First-principles data

orthorhombic Fe3PtPd2 (space group Pmmm), (1 1 0) slab, 4.3 Å thick film; DFT (r2SCAN); total magnetic moment per atom 1.81 μB per atom